GGA-PBE run on CoNiAs2 [P-3m1] (remark: doubtful) finished: E_form = -0.27 eV per atom
revPBE run on Na2LiN3O6 [Imm2] (remark: doubtful: it includes the strain energy of another functional's geometry) finished: E_form = -0.82 eV per atom
SevenNet-0 (machine-learned potential) run on AlMo [P2/m] finished: E_form = -0.21 eV per atom
GGA-PBEsol run on Li2H2SO5 [P21] finished: E_form = -1.75 eV per atom [expt.: formation enthalpy -414.8 kcal/mol, or -1.799 eV/atom (298 K)]
GGA-PBEsol run on rock-salt potassium fluoride (remark: doubtful: it includes the strain energy of another functional's geometry) finished: E_form = -2.75 eV per atom [expt.: formation enthalpy -134.5 kcal/mol (298 K)]
revPBE run on TaRuCoAl [P4mm] (remark: doubtful: it includes the strain energy of another functional's geometry) finished: E_form = -0.49 eV per atom
r²SCAN run on MoReS4 [Pmmn], 2D form, 1-layer (remark: doubtful: it includes the strain energy of another functional's geometry) finished: E_form = -0.67 eV per atom
GGA-PBE run on TiMoN2 [P-6m2] finished: E_form = -1.03 eV per atom
GGA-PBEsol run on PtNiGe2 [P21/c] finished: E_form = -0.43 eV per atom
LAK run on Ga5N2PAs2 [Cm] (remark: doubtful: it includes the strain energy of another functional's geometry) finished: E_form = -0.36 eV per atom
GGA-PBEsol run on MgZnO2 [P3m1] finished: E_form = -2.10 eV per atom
SevenNet-0 (machine-learned potential) run on K2LaScNb4O12 [I4/mmm] finished: E_form = -2.57 eV per atom
PET-MAD-S 1.6+D3(BJ) (machine-learned potential) run on calcium fluoride [Pnma] finished: E_form = -4.28 eV per atom [expt.: CaF2 (Fm-3m): formation enthalpy -1215 kJ/mol (298.15 K)]
PET-MAD-S 1.6 (machine-learned potential) run on AlGa3F12 [Im-3m] finished: E_form = -3.12 eV per atom
PBE+rVV10L run on SnBiSbTe4 [R3m] finished: E_form = -0.22 eV per atom
optB88-vdW run on Sn2TeSSe2 [P2/m] (remark: doubtful: it includes the strain energy of another functional's geometry) finished: E_form = -0.30 eV per atom